ferroelectric lithium tantalate, barium atom occupying a tantalum lattice site, in the growth that favours it most, with chemical potentials relative to the elements of -5.92 eV for Ba and -8.51 eV for Ta by r2SCAN with HSE06 band edges (remark: not converged with the cell's size; not checked against measurements) => midgap formation energy 4.79 eV
cubic cadmium telluride, antimony atom occupying a cadmium lattice site, with the pure elements as reservoirs by rev-vdW-DF2 with HSE06 band edges (remark: not checked against measurements) => midgap formation energy 1.65 eV, favoured charge state with the Fermi energy at the middle of the band gap 1 e
rhombohedral Bi2Te3 (space group R-3m), Na on Bi's site, with the pure elements as reservoirs by DFT-HSE06 (remark: not checked against measurements) => midgap formation energy -0.78 eV, favoured charge state with the Fermi energy at the middle of the band gap -2 e, E$_{form}$ at the VBM (q = -2) 0.09 eV
tetragonal PbTiO3 (space group P4mm), Sr on Pb's site, with the pure elements as reservoirs by rev-vdW-DF2 with HSE06 band edges (remark: not checked against measurements) => midgap formation energy -4.29 eV, favoured charge state with the Fermi energy at the middle of the band gap 0.00 e
rhombohedral barium titanate (space group #160), calcium atom occupying a barium lattice site, with the pure elements as reservoirs by rev-vdW-DF2 with HSE06 band edges (remark: not checked against measurements) => midgap formation energy 0.41 eV, favoured charge state with the Fermi energy at the middle of the band gap 0.00 e
GaAl7N8 (space group Cm), Li on Al's site, an ordered alloy, on the 2a site with 4 N neighbours at a mean 1.90 Å, with the pure elements as reservoirs by rev-vdW-DF2 with HSE06 band edges (remark: a lower state may be missing; not checked against measurements) => midgap formation energy 3.86 eV, favoured charge state with the Fermi energy at the middle of the band gap -2 e
Al$_{2}$SbAs (space group #115), gold interstitial, an ordered alloy, with the pure elements as reservoirs by DFT-HSE06 (remark: a lower state may be missing; not checked against measurements) => midgap formation energy 1.53 eV, favoured charge state with the Fermi energy at the middle of the band gap 1 e, E$_{form}$ at the VBM (q = +1) 0.86 eV, E$_{form}$ at the VBM (q = -1) 3.04 eV
rock-salt PbSe (space group Fm-3m), As on Pb's site, with the pure elements as reservoirs by r2SCAN+rVV10 with HSE06 band edges (remark: not checked against measurements) => midgap formation energy 1.81 eV, favoured charge state with the Fermi energy at the middle of the band gap 1 e
zinc-blende ZnS (space group #216), hydrogen atom occupying a sulfur lattice site, with the pure elements as reservoirs by r2SCAN with HSE06 band edges (remark: not checked against measurements) => midgap formation energy 3.32 eV, favoured charge state with the Fermi energy at the middle of the band gap 1 e
GaAl3P4 (space group P-43m), Rh on Ga's site, an ordered alloy, with the pure elements as reservoirs by DFT-HSE06 (remark: a hybrid suits this metal reservoir poorly; not checked against measurements) => midgap formation energy 1.87 eV, favoured charge state with the Fermi energy at the middle of the band gap 0.00 e, E$_{form}$ at the VBM (q = +2) 0.99 eV, E$_{form}$ at the VBM (q = +1) 1.11 eV, E$_{form}$ at the VBM (q = 0) 1.87 eV, E$_{form}$ at the VBM (q = -1) 3.05 eV
Aurivillius-phase strontium bismuth tantalate (space group #36), potassium interstitial, with the pure elements as reservoirs by rev-vdW-DF2 with HSE06 band edges (remark: a lower state may be missing; not checked against measurements) => midgap formation energy 0.42 eV, favoured charge state with the Fermi energy at the middle of the band gap 1 e
zirconium silicate (ZrSiO$_{4}$) (space group #141), scandium atom occupying a silicon lattice site, with the pure elements as reservoirs by rev-vdW-DF2 with HSE06 band edges (remark: not converged with the cell's size; not checked against measurements) => midgap formation energy 1.07 eV, favoured charge state with the Fermi energy at the middle of the band gap -1 e